r²SCAN on r²SCAN+rVV10 geometries gives a surface O atom (bonded to 2 Hf, and to Al of the adsorbate; accepting an H bond from O; 0.6 Å below the adsorbate-free surface's top heavy atom) beside intact adsorbed AlEt3 on hydroxylated monoclinic HfO2(-111), with 2.3 terminal OH and 2.3 bridging OH per nm² (coverage 0.76 per nm²) (remark: a bond of the surface opens) an O Bader charge (ground state) of -1.45 e and a Bader atomic charge q(O) in the core-hole final state, hole charge counted of -0.87 e. ωB97M-V/SMD//B3LYP-D4 predicts that the aqueous cleavage of the Si-N bond of Si(NH2)3-NH2 (a cluster model of silicon nitride) by HF (3 further explicit waters, etchant at 1 mol/L, associative path) (remark: this method missed its lab check; ωB97M-V's Si-N barriers are far below those from measured etch rates) has a free energy of activation ΔG_act (25 °C, max. rise from reactants or any prior minimum) of 16.5 kJ/mol and a log10 of the per-bond transition state theory rate in s⁻¹ at 25 °C in 1 M etchant of 9.9. PBEsol gives the band of the C-C stretch of CH bonded to two C and Hf (the higher in wavenumber of 2 such; 2 modes per cell) at the reacting site before the step O-H* + O-Hf(C5H5)(NMe2)2* → (O)2Hf(C5H5)(NMe2)* + HNMe2 (earlier: HfCp(NMe2)3 binds at O-H and loses NMe2 as HNMe2) on a-SiO₂ (4.1 OH/nm²) (1.5 nm² supercell) (remark: one small patch, and a learned potential made the glass) a d_avg of the bonds involved in the stretching mode of 1.419 Å. PBEsol predicts that Pb-doped polar orthorhombic Hf₀.₅Zr₀.₅O₂ (Pca2₁) with Pb on 6.25% of cation sites and charge-compensating vacancies on 3.12% of O sites (fully relaxed, one Hf₁₅Zr₁₅Pb₂O₆₂ special quasirandom structure (SQS), single-domain, x_1 along the long axis and x_3 along P, with P referenced to fluorite) (remark: not checked against measurements) has a stiffness matrix element C11 of 336 GPa, a stiffness matrix element C22 of 328 GPa, a stiffness matrix element C33 of 327 GPa, a stiffness matrix element C23 of 108 GPa, a stiffness matrix element C13 of 99 GPa and a stiffness matrix element C12 of 123 GPa. PBEsol (partly with r²SCAN force constants) + T-matrix and Boltzmann transport predicts that substitutional K on the Ga site (K_Ga) in zinc-blende GaAs (defect charge -2, K in a relaxed off-site position, scattering by free carriers excluded, 1e20 defects per cm³, at 300 K within the RTA) (remark: the same calculation in r2SCAN missed its lab check on dopants that give free carriers; the defect's scattering is probably a little low; from a small supercell, whose images affect the defect strongly; rough, as an atom is too loosely held to be harmonic) has a phonon frequency at 50% cumulative lattice thermal conductivity of 1.7 THz and a phonon mean-free-path threshold below which 50% of heat conduction occurs of 44 nm. r²SCAN+rVV10 gives a free-standing wurtzite (P6_3mc) GaN(112̄0) slab with 7 cation layers (clean surface) (remark: the same calculation in HSE06 missed its lab check; the k-mesh can miss a band edge) an IP (bulk VBM, average of both sides) of 6.12 eV. transition-state theory on r²SCAN+rVV10 (no better than guessing on published processes) gives the initial uptake of Mo(CO)6 after the inhibitor N,N-dimethylaniline (100 Pa; a layer with a one-molecule gap in each cell wherever it stays) on clean W(110) vs. a-Si₃N₄, σ(NH₂) = 4.3 nm⁻², σ(NH) = 4.3 nm⁻² (P_prec = 10 Pa) (remark: this method missed its lab check on sticking probabilities; first steps on ideal surfaces, not a film's selectivity; one patch of a glass that a learned potential made; the slab has a lower form; this approach missed its lab check on selectivity; uptake on W(110) may be too high) a log10 of the ratio of the uptake rate on W(110) to that on Si₃N₄ at 150 °C of 11.8, a log10 of the ratio of the uptake rate on W(110) to that on Si₃N₄ at 250 °C of 10.3 and a log10 of the ratio of the uptake rate on W(110) to that on Si₃N₄ at 350 °C of 9.3. r2SCAN gives a Ga atom (bonded to 5 O; 3.33 Å from the defect) at an O vacancy holding one H (charge +1; as H on metal; the missing O was bonded to 2 In, 1 Ga and 1 Zn; nearest metals Ga at 1.6 Å, Zn at 2.0 Å, In at 2.2 Å, In at 2.6 Å and Zn at 3.3 Å) in a-InGaZnO₄ (cooling rate 3 K/ps) (remark: not checked against measurements; a learned potential made the glass; without the cell's charged background, about 0.2 eV higher per unit of positive charge; with the core hole its sign may differ) an initial-state Ga 1s core-level shift (CLS) from the mean Ga binding energy in the defect-free film of 0.42 eV and an initial-state Ga 1s core-level binding energy shift relative to the same atom in the defect-free structure of 0.12 eV. HSE06 gives interstitial H near the interface of amorphous Al2O3 on β-Ga2O3(-201) (1.2 Å inside a-Al₂O₃ from interface 2, coordinated by 1 O (q = +1) or 1 Ga (q = -1)) (remark: one site in one model; one charge is only metastable; this method missed its lab check; includes rebonding) a vertical level above valence band of β-Ga2O3 (charge 0 to +1) of 0.43 eV, an E_relax after vertical transition (0 → +1) of 5.44 eV and a ΔQ between the relaxed geometries of charge states +1 and 0 of 4.2 amu^½ Å. DD-RSH-CAM gives a substitutional Na atom (Na_Si) in c-Si a (+1/0) defect level above the top of the valence band of 0.42 eV and a (+1/0) defect level below the bottom of the conduction band of 0.67 eV. As measured, Si (Fd-3m) has a defect level below the conduction band of 0.0315 eV (for Na, donor, electrical). scalar-relativistic ωB97M-V gives the isolated neutral Si–Zr diatomic system (CM-frame energies, classical scattering off the repulsive wall of the lowest electronic state found) (remark: not checked against measurements) a momentum-transport cross section for collisions at 100 eV of 3.86 Å², a momentum-transport cross section for collisions at 300 eV of 2.27 Å², a momentum-transport cross section for collisions at 1000 eV of 1.08 Å² and a momentum-transport cross section for collisions at 3000 eV of 0.512 Å². rev-vdW-DF2 on r²SCAN+rVV10 geometries gives the reaction Si-O + NH3 → Si-NH2 + H-O of one molecule with one Si-O bond in organosilicate glass (SiCOH) with CH2 as a quarter of its bridges (modelled as Si32C16O48H32) (at one 1.62 Å bond picked for a low transition state, with the attacked Si bonded to 4 O, and the leaving O to 2 Si at an angle of 162° to the bond) (remark: the same calculation in r2SCAN+rVV10 missed its lab check on reaction energies; the glass is a bond-switching model) a ΔE_rxn (vs. free molecule + empty glass, negative = favourable) of 0.13 eV.